Compound; Space group; Functional; Calculated band gap Eg [eV]
Sn2S3Se; Pm; PBE+D3(BJ); 0.7